DFT results

DFT-r2SCAN gives tetragonal SrCaHf2O6 (space group P4/mmm) a calculated lowest direct bandgap of 4.657 eV.

DFT-HSE06 gives NiCu2Al4 (space group Cmmm) (on the lattice of IrCu2Al4) a calculated energy gap of 0.0 eV.

DFT-PBEsol gives SrLaAgSe3 (space group C2/m) (-0.75% biaxial strain in the (010) plane) an energy relative to the unstrained structure of 0.782 meV atom⁻¹ and a mean in-plane stress (negative in compression) of -0.606 GPa.

DFT-PBEsol predicts that Ti3W5 (space group Im-3m) has a minimum optical phonon frequency ω_min at the Γ point (imaginary modes negative) of 117.7 cm^-1.

rigid-ion Morse (force field) gives Sr3Al2O6 (space group I4/mmm) (+2.4% biaxial strain in the (100) plane, other dimensions held) an energy relative to the unstrained structure of 10.54 meV atom⁻¹ and a mean in-plane stress (negative in compression) of 5.055 GPa.

MACE-MPA-0 (machine-learned potential) gives hexagonal Fe4InGaN2 (space group P-6m2) a cell volume per atom of 11 A^3/atom.

DFT-r2SCAN predicts that rhombohedral Li3CuBr6 (space group R3) has a maximum site-projected spin moment of 0.645 Bohr magnetons.

AM05 predicts that tetragonal Bi2Sb4O8BrCl (space group I4/mmm) has an electron band mass of 0.29 m_e.

DFT-PBEsol gives trigonal FeCo2Pd (space group P3m1) a calculated energy gap of 0.0 eV.

rev-vdW-DF2 predicts that triclinic arsenic(III) sulfide (As2S3) (space group P-1) (+1.5% [010] uniaxial strain) has a directionally averaged hole effective mass (harmonic mean) of 1.342 m_e, an energy relative to the unstrained structure of 0.241 meV atom⁻¹ and a uniaxial stress (+ tensile, − compressive) of 0.154 GPa.

DFT-r2SCAN gives tetragonal LaPt2Pb2 (space group P4/nmm) a D(E) averaged from about 0.2 eV below to about 0.2 eV above EF of 0.560 states/eV per atom.

DFT (LDA) gives hexagonal UNiSb (space group P63/mmc) (remark: doubtful: this method may have relaxed the cell to another structure than the given one) a D(E) averaged from about 0.2 eV below to about 0.2 eV above EF of 1.634 states/eV per atom.

HSEsol predicts that tetragonal Mg3Cd2ZnS6 (space group P-4m2) has a calculated lowest direct bandgap of 3.155 eV and a directionally averaged hole effective mass (harmonic mean) of 0.570 m_e.

DFT-r2SCAN gives monoclinic TaNbAsP (space group Cm) a shortest Ta–neighbor distance in the first coordination shell of 2.548 Å and a longest Ta–neighbour distance in the first coordination sphere of 2.623 Å.

r²SCAN+rVV10 gives VGaF3 (space group Pm-3m) (+1% biaxial strain in the (001) plane) a maximum site-projected spin moment of 2.360 Bohr magnetons, an energy relative to the unstrained structure of 1.681 meV atom⁻¹ and a mean in-plane stress (negative in compression) of 1.915 GPa.

HSE03 gives tetragonal PdAgGa2 (space group P4/mmm) (with the lattice vectors of PdCuGa2) a calculated energy gap of 0.0 eV.